Computed values

Na3Pu3TeS8 (space group R-3m, rhombohedral) by r²SCAN => sizes of spin moments (with spin-orbit coupling, Pu) 4.56 μB, net spin moment (with spin-orbit coupling) 14.55 μB per formula unit
HfTaRu2 (space group P4/mmm) by r²SCAN => sizes of spin moments (with spin-orbit coupling, Ru) 0.23 μB, net spin moment (with spin-orbit coupling) 0.38 μB per formula unit
MgVPt6 intermetallic (space group P4/mmm, tetragonal) by r²SCAN => sizes of spin moments (with spin-orbit coupling, V) 1.19 μB
thallium strontium neptunium fluoride (Tl2SrNpF8) (space group Pmmm, orthorhombic) by r²SCAN => sizes of spin moments (with spin-orbit coupling, Np) 2.49 μB, net spin moment (with spin-orbit coupling) 2.88 μB per formula unit
thallium copper zirconium fluoride (TlCuZrF7) (space group Cmcm, orthorhombic) by r²SCAN+U => sizes of spin moments (with spin-orbit coupling, Cu) 0.83 μB
francium potassium europium fluoride (Fr2KEuF6) (space group Fm-3m, cubic) by r²SCAN => sizes of spin moments (with spin-orbit coupling, Eu) 5.84 μB, net spin moment (with spin-orbit coupling) 5.97 μB per formula unit
Na3Ce2AcS6 (space group C2/m) by r²SCAN+rVV10 => sizes of spin moments (with spin-orbit coupling, Ce) 0.98 μB
YPu2I6 (space group C2/m) by r²SCAN+rVV10 => sizes of spin moments (with spin-orbit coupling, Y) 0.18 μB, sizes of spin moments (with spin-orbit coupling, Pu) 5.30 μB, net spin moment (with spin-orbit coupling) 12.57 μB per formula unit
FePd6Pt (space group P4/mmm) by r²SCAN => sizes of spin moments (with spin-orbit coupling, Fe) 3.59 μB, sizes of spin moments (with spin-orbit coupling, Pd) 0.32 μB, sizes of spin moments (with spin-orbit coupling, Pt) 0.21 μB, net spin moment (with spin-orbit coupling) 5.51 μB per formula unit
silver copper platinum oxide (Ag2CuPt2O6) (space group C2/m, monoclinic) by r²SCAN+U => sizes of spin moments (with spin-orbit coupling, Cu) 0.71 μB
nickel platinum germanide (Ni2Pt5Ge) (space group Pbam, orthorhombic) by r²SCAN => sizes of spin moments (with spin-orbit coupling, Ni) 1.00 μB
vanadium nickel antimonide (V2Ni9Sb) (space group P4/mmm, tetragonal) by r²SCAN => sizes of spin moments (with spin-orbit coupling, V) 0.60 μB
ScPaV2O8 (space group I-4) by r²SCAN => sizes of spin moments (with spin-orbit coupling, V) 0.71 μB, net spin moment (with spin-orbit coupling) 1.99 μB per formula unit
Mn3Pt12Al intermetallic (space group P4/mmm, tetragonal) by r²SCAN => sizes of spin moments (with spin-orbit coupling, Mn) 4.05 μB, net spin moment (with spin-orbit coupling) 13.32 μB per formula unit
CeSI (cerium sulfide iodide) (space group Pbca, orthorhombic) by r²SCAN+rVV10 => sizes of spin moments (with spin-orbit coupling, Ce) 0.98 μB, net spin moment (with spin-orbit coupling) 0.99 μB per formula unit
Ba4ScRe2O12 (space group R-3m) by r²SCAN => sizes of spin moments (with spin-orbit coupling, Re) 0.19 μB, net spin moment (with spin-orbit coupling) 0.93 μB per formula unit